Calculated properties

Compound; Symmetry; System; Theory; Remark; Surface energy [J/m²]
Hf6Fe5Co; #71; (001) slab, d_slab = 13.2 Å; DFT (PBEsol); -; 2.43
ordered InP0.8Sb0.2; #44; (010) slab, d_slab = 10.6 Å; DFT (r2SCAN); -; 0.67
Ca2Ni; #63; (001) slab, d_slab = 11.9 Å; DFT (r2SCAN); -; 0.71
CuCdAlTe3; #8; (010) slab, d_slab = 4.3 Å; DFT (r2SCAN); -; 0.28
MnCo5Ga4; #123; (110) slab, d_slab = 8.0 Å; r²SCAN+rVV10; doubtful: it includes the strain energy of another functional's geometry; 2.13
Ta2Rh2In; I4/mmm; (101) surface, 9.3 Å film; PET-OMat-S (machine-learned potential); -; 2.11
Y3C2; #164; (11-20) slab, d_slab = 3.6 Å; DFT (r2SCAN); -; 1.29
Au5Ag6Ga; #71; (001) slab, d_slab = 17.9 Å; r²SCAN+SOC; doubtful: it includes the strain energy of another functional's geometry; 1.03
Ba2PtAs2; #12; (010) slab, d_slab = 4.3 Å; WC; doubtful: it includes the strain energy of another functional's geometry; 0.81
Cu5Al2Si; #139; (100) slab, d_slab = 5.6 Å; hybrid DFT (HSE06); doubtful: it includes the strain energy of another functional's geometry; 1.23
monocalcium aluminate (CaAl2O4); #11; (010) slab, d_slab = 9.4 Å; DFT-LDA; doubtful: it includes the strain energy of another functional's geometry; 1.24
La2AgCu; Pmn21; (010) surface, 7.5 Å film; HSE12; doubtful: it includes the strain energy of another functional's geometry; 0.94
Sc3CuAl2; #123; (101) slab, d_slab = 15.3 Å; hybrid DFT (HSE06); doubtful: it includes the strain energy of another functional's geometry; 1.63
ZrTa5C6; #65; (010) slab, d_slab = 13.4 Å; DFT (r2SCAN); -; 1.65
Ti4Ga5Sn; #83; (110) slab, d_slab = 4.5 Å; DFT (PBEsol); -; 2.08
In3PAs2; #44; (100) slab, d_slab = 6.4 Å; DFT (r2SCAN); -; 0.66
Ba4Rh2AuZn; P-6m2; (11-20) surface, 11.3 Å film; HISS; doubtful: it includes the strain energy of another functional's geometry; 0.46
VMo3; #71; (010) slab, d_slab = 4.4 Å; DFT-LDA; doubtful: it includes the strain energy of another functional's geometry; 3.28
HfAuAg; P4/mmm; (110) surface, 5.0 Å film; vdW-DF; doubtful: it includes the strain energy of another functional's geometry; 1.17
Ca4In3; #148; (10-10) slab, d_slab = 8.3 Å; DFT-LDA; doubtful: it includes the strain energy of another functional's geometry; 0.92
Sc5Pt4Sn; P4/mmm; (101) surface, 12.8 Å film; hybrid DFT (HSE06); doubtful: it includes the strain energy of another functional's geometry; 1.55
Ba2GaSn6; #225; (110) slab, d_slab = 14.4 Å; PET-OMAD-S (machine-learned potential); -; 0.40
TaV5C4; #12; (100) slab, d_slab = 12.3 Å; hybrid DFT (HSE06); doubtful: it includes the strain energy of another functional's geometry; 2.62
ordered Sr0.5Ca1.5Ge; #26; (010) slab, d_slab = 9.0 Å; hybrid DFT (HSE06); -; 0.63